{"formula": "monoclinic Sr2GaRuO6", "sg": "C2/m", "xc": "DFT-r2SCAN", "density [g/cc]": 6.18, "energy above the lowest-energy combination of other phases [meV/atom]": -18, "cohesive energy [eV atom⁻¹]": 5.27}